DFT results

Formula, Space group, Functional, c-axis resistivity–mean free path product [10⁻¹⁶ Ω m²]
Ca2Pt3Ag, R-3m, r2SCAN meta-GGA, 16.74